DFT results

SSeSn (P3m1, no. 156), two-dimensional (2D) nanosheet, 5 ML by DFT (LDA) -> cleaving energy 0.19 J/m2
Cd₆S₃Se₂Te (Cm, no. 8), neutral missing sulfur atom (V_S) (site 1 of 3), supercell size: 36 atoms by LAK -> computed widest band gap in the vicinity of the Fermi level 1.583 eV, computed HOMO-LUMO gap 1.583 eV
La₂Sb (I4/mmm, no. 139), arsenic on the antimony site (As_Sb), 1 out of 10 by DFT (LDA) -> lattice parameter a 4.502 angstrom, c-axis lattice parameter 17.86 angstrom, avg. dopant–NN distance (9 neighbors) 3.211 angstrom, lattice volume change on a per-atom basis -1.260 %
2H-SSeW, two-dimensional (2D) nanosheet, 2 ML by PBE+D3(BJ) (remark: doubtful) -> IP 5.68 eV
HfS₄Sn (Imma, no. 74), (110) surface plane, 7.7 Å thin film by DFT-PBEsol -> IP 6.18 eV
NiCuZn2 (P4/mmm) by DFT-PBE -> N(E) within ~0.2 eV of E_F 0.415 states/eV per atom, average band velocity magnitude at E_F 6.772 10⁵ m/s
LiBr, (001) film, about 14 Å thick, with Ag for the outermost Li by DFT-PBEsol -> avg. NN distance r_NN 2.704 angstrom, vertical height h between the lowest and highest atoms 11.46 angstrom, nearest-neighbor distance between a substituted site and the rest of the film 2.717 angstrom
Be₃S₂Se₂Zn (R3m, no. 160) by DFT-PBEsol -> K_0 82 GPa
Ag₃Cl₄Li (C2/m, no. 12), (100) surface plane, 6.4 Å thin film by MS2 (remark: doubtful: it includes the strain energy of another functional's geometry) -> γ_surf 0.25 J/m2
Al₂As₅B₃InSb (Cm, no. 8) by DFT-r2SCAN -> average distance between Sb and its 3 nearest neighbours 2.396 angstrom, average distance between As and its 3 nearest neighbours 2.263 angstrom
ordered ZrGe₀.₅Si₀.₅O₄ (I4̄, no. 82), neutral germanium on the zirconium site (Ge_Zr) (site 2 of 2), supercell size: 24 atoms by MS2 -> computed widest band gap in the vicinity of the Fermi level 1.692 eV, computed HOMO-LUMO gap 1.685 eV
ordered CoGe₀.₅Si₀.₅ (C2/m, no. 12), (100) surface plane, 17.3 Å thin film by DFT-PBE -> avg. NN distance r_NN 2.331 angstrom, extent of the slab's atomic coordinates along the surface normal 15.92 angstrom, shortest interatomic contact 2.261 angstrom
Gd₃InN (Pm3̄m, no. 221) by DFT-PBE -> formation enthalpy -0.96 eV atom⁻¹
Na2CdPb (F-43m) by r²SCAN+SOC -> N(E) within ~0.2 eV of E_F 0.126 states/eV per atom
CoRh (P6̄m2, no. 187), (112̄0) surface plane, 5.2 Å thin film by DFT-PBE -> WF 4.24 eV
LiPd₂Sb (Fm3̄m, no. 225), (110) surface plane, 4.5 Å thin film by WC -> WF 3.82 eV